Computed values

r2SCAN meta-GGA predicts that Ta at the Σ5 (310)[001] symmetric tilt grain boundary of Cu (fcc) (1.24 solute atoms per nm²) (remark: this method missed its lab check) has a solute segregation energy from its most stable site in bulk Cu to the most favourable segregation site (negative for exothermic segregation) of -1.10 eV.